fcc Rh Σ5(001) twist GB with Ni solute, segregant areal density 1.38 nm^-2 by RPBE (remark: the same calculation in r2SCAN missed its lab check) => segregation energy at the most favorable segregation site, referenced to the lowest-energy bulk Rh site (negative means segregation is favorable) -0.15 eV